Pb2SeTe [P4/mmm] (+1.5% uniaxial strain along [110], other dimensions held) was studied in DFT-PBE (remark: doubtful: the gap is so narrow that the bands may be inverted), where its hole mass (harmonic mean over directions) equals 0.121 m_e.